Computed values

copper (space group Fm-3m), cleavage fracture on a (111) plane decorated with Re_Cu substitutional defects, rhenium sheet concentration 4.52/nm², equivalent to 1 in every 4 primitive planar cells, neutral supercell, to be split at an interlayer distance of 2.06 Å, Re in the still intact crystal
functional: r2SCAN
QTAIM atomic charge q(Re): -0.03 e
minimum Re-Cu distance: 2.527 Å
elongation along the sheet normal: 0.11 Å

non-crystalline Si3N4 with 4.3 surface NH2 and 4.3 surface NH per square nanometer, reaction N-H* + CoCp2 → N-Co(C5H5)* + CpH (CoCp2 = bis(cyclopentadienyl)cobalt), slab cell with a surface area of 1.16 nm²
functional: optB88-vdW//r²SCAN+rVV10
remark: r2SCAN+rVV10 missed its lab check on barriers; a lower path may exist; a spin crossing wasn't calculated; its edge-sharing tetrahedra may be unusually reactive; one patch of a glass that a learned potential made; the slab has a lower form
reaction barrier from the adsorbed state: 1.35 eV
energy of the transition state with respect to the separated reactants: 0.52 eV

isolated neutral Ar–Pb atom pair, lowest electronic state found, relative to the separated-atom limit
functional: scalar-relativistic CCSD(T)
remark: not checked against measurements; lacks spin-orbit coupling, which matters here
pair potential V(r) at r = 1 Å: 183.2 eV
pair potential V(r) at r = 1.1 Å: 124.2 eV
pair potential V(r) at r = 1.2 Å: 85.44 eV
pair potential V(r) at r = 1.3 Å: 59.23 eV
pair potential V(r) at r = 1.4 Å: 41.19 eV
pair potential V(r) at r = 1.5 Å: 28.68 eV

α-quartz SiO2(0001) with 9.7 geminal silanols per nm², ordered monolayer of the aminosilane C15H35NSi (O-H* + R-SiMe2(NMe2) → O-SiMe2R* + HNMe2, R = undecyl)
functional: optB88-vdW on rev-vdW-DF2 geometries
remark: this kind of calculation missed its lab check
surface density that minimises the energy per adsorbed molecule (1.95, 2.44 and 3.25 compared): 1.95 molecules/nm²

gas-phase reaction InCl(OH)2 → In(OH)2 + Cl
functional: a collision-limit estimate on r²SCAN-D4//PBE0-D3(BJ)
remark: not checked against measurements
common logarithm of an upper bound on the high-pressure-limit rate constant in s⁻¹ at 200 °C: -23.0
common logarithm of an upper bound on the high-pressure-limit rate constant in s⁻¹ at 300 °C: -16.0
common logarithm of an upper bound on the high-pressure-limit rate constant in s⁻¹ at 400 °C: -11.2

Mo(110) with adsorbed CH3
functional: detailed balance with unit sticking on optB88-vdW//rev-vdW-DF2
remark: the same calculation in rev-vdW-DF2 missed its lab check on binding energies
base-10 logarithm of the desorption rate constant in s⁻¹ at 200 °C: -10.0
base-10 logarithm of the desorption rate constant in s⁻¹ at 300 °C: -5.3
base-10 logarithm of the desorption rate constant in s⁻¹ at 400 °C: -2.1

gaseous SiI(OMe)⁻, doublet, anion of: iodo(methoxo)silicon
functional: ωB97X-D3(BJ)
Hirshfeld charge q(Si): -0.22 e
Hirshfeld charge q(I): -0.44 e
total Hirshfeld charge of the OCH₃ ligand: -0.33 e
integrated spin density on the Si atom (Hirshfeld partitioning): 0.81
integrated spin density on the I atom (Hirshfeld partitioning): 0.08
Hirshfeld spin population on the methoxy ligand: 0.11

YPdSn (space group Pnma), crystal structure from r2SCAN, cell edges b, a, c in order of increasing length
functional: r²SCAN + SOC + Boltzmann transport with a constant mean free path
remark: the same calculation in r2SCAN missed its lab check; a component's sign depends on the scattering that is assumed
initial slope dρ_H/dB of the ordinary Hall resistivity for B ∥ a at 295 K (negative if electron-like): 5.75 ×10⁻¹⁰ m³/C
295 K ordinary Hall coeff. (low field, B along b, − for electrons, + for holes): -0.148 ×10⁻¹⁰ m³/C
low-field ordinary Hall coefficient RH at 295 K for B ∥ c: 2.49 ×10⁻¹⁰ m³/C
orientation-averaged normal Hall coefficient at 295 K (low field, negative for n-type conduction): 2.70 ×10⁻¹⁰ m³/C

Ga2O3 (amorphous), Ga atom (with a share of the trapped electrons; neighbours O at 1.87, 1.96 and 2.02 Å; nearest metal Ga at 2.63 Å; 1.26 Å from the defect) at an O vacancy (charge 0; the missing O was bonded to 2 Ga; nearest metals Ga at 1.3 Å, Ga at 1.6 Å, Ga at 3.0 Å, Ga at 3.5 Å and Ga at 3.7 Å)
functional: LAK on r²SCAN geometries
remark: such values missed their lab check; a learned potential made the glass; includes a lasting rearrangement of the glass
⁷¹Ga quadrupole coupling constant (C_Q): -31.7 MHz
ηQ: 0.64

gas-phase dissociative electron attachment e⁻ + SnMe3(dmp) → SnMe2(dmp)⁻ (rearranged) + CH3, dmp: 3-dimethylaminopropyl
functional: B2GP-PLYP-D3(BJ)//ωB97X-D3(BJ)
remark: not checked against measurements
thermochemical threshold Eth(0 K): 1.34 eV

bare Rh(111) surface, O atom (bonded to C; one of 2 alike) of intact adsorbed CoCp(CO)2, surface coverage 1.01 nm⁻²
functional: r²SCAN ΔSCF on r²SCAN+rVV10 geometries
remark: not checked against measurements; at best metastable, as a reacted form is lower
core-level O 1s binding-energy shift (relative to O bonded to C in gaseous CoCp(CO)2, after adding the adsorbate-free surface's work function): -2.76 eV
initial-state part of the O 1s shift (relative to O bonded to C in gaseous CoCp(CO)2, after adding the adsorbate-free surface's work function): 0.00 eV
final-state (screening) part of the O 1s shift (relative to O bonded to C in gaseous CoCp(CO)2, after adding the adsorbate-free surface's work function): -2.76 eV

gas-phase dissociation Ru(acac)(cod)⁺ → Ru(acac) + cod⁺, acac: acetylacetonato, cod: 1,5-cyclooctadiene
functional: ωB97M-V//ωB97X-D3(BJ)
remark: not checked against measurements; a ground state's spin is unsure
energy of dissociation at 0 K: 5.74 eV

decomposition of adsorbed Mo(HI)NI to adsorbed MoNI and HI over the Mo/N-terminated (001) surface of β-Mo2N
functional: harmonic transition-state theory on r²SCAN+rVV10//rev-vdW-DF2
remark: the same calculation in rev-vdW-DF2 missed its lab check on barriers; no saddle, and the path may rise further; a reactant or product has no intact minimum
log10 kb (s⁻¹ per site, unit coverages) at 300 °C: 8.8

InGaZnO4 (R3m) containing 3.1×10²¹ cm⁻³ of Zr_Zn defects (25% of Zn sites), layered Ga/Zn ordering, periodically repeated neutral impurities, r2SCAN lattice of the pure host crystal, spin-orbit coupling not included
functional: TASK on r²SCAN geometries
remark: not checked against measurements; the valence band edge is ill-defined
mean energy of the second-lowest Zr d level in the conduction band (above the valence band edge): 5.39 eV
bottom of the second-lowest Zr d level in the conduction band (above the valence band edge): 5.18 eV
top of the second-lowest Zr d level in the conduction band (above the valence band edge): 5.75 eV
filling of the second-lowest Zr d level in the conduction band: 0.0 %
share on Zr of the second-lowest Zr d level in the conduction band: 69 %

bare W(110), reaction C2F3O* → CF3* + CO* at a full inhibitor layer of CF3COOH (bound by CF3COOH → C2OF3* + O* + ½ H2; 3.4 per nm²), 1.48 nm² cell
functional: transition-state theory on rev-vdW-DF2//r²SCAN+rVV10
remark: r2SCAN+rVV10 missed its lab check on layers' densities and losses; faster ways of decomposing weren't searched; the product can fall back, so it assumes a further step that takes 1 s; the products may lie far above their lowest places
log10 of the net turnover frequency in s⁻¹ at 150 °C, neglecting competing reactions: -13.7
log10 of the net turnover frequency in s⁻¹ at 250 °C, neglecting competing reactions: -11.1
log10 of the net turnover frequency in s⁻¹ at 350 °C, neglecting competing reactions: -9.3
log10 of the net turnover frequency in s⁻¹ at 450 °C, neglecting competing reactions: -8.0

hydroxylated rutile SnO2(110), with 4.7 terminal OH and 4.7 bridging OH per nm², after replacing 4.7 OH per nm² by F, removal of one surface atom as SnF4(g), 1.29 nm² cell
functional: r²SCAN+rVV10
remark: not checked against measurements; an upper bound; sensitive to the slab's thickness
energy required for removal at the least strongly held site found, any ligands being taken from the surface: 8.97 eV